DFT results

NbRe₂Rh₅ (Pmmn)
functional: r²SCAN
mass that the first step takes up as S: 4.9 %

Pt₂FeAl (I4/mmm)
functional: r²SCAN
mass that the first step takes up as S: 4.2 %

HfFe₂Pd₅ (I4/mmm)
functional: r²SCAN
mass that the first step takes up as S: 5.5 %